compound  space group  case  method  result
cobalt nickel arsenide CoNiAs  F-43m  substitutional copper on the cobalt site, 1 in 8  HSE12  density of states within about 0.4 eV of the Fermi level 0.373 states/eV per atom; spin polarisation near the Fermi level -6.90 %; net spin moment of the cell 10.48 μB; largest spin moment on one atom 1.799 μB
MgAl2GeO6  C2/c  (100) facet, 7.9 Å film  DFT (PBEsol)  electron affinity 4.21 eV